Calculated properties

Crystal & Space group & Theory & Lowest plasmon energy (best-conducting or mean polarization) [eV] \\
\hline
ScNi$_{2}$Si$_{3}$ & I4/mmm & r2SCAN, for the best-conducting or the mean polarisation & 18.60 \\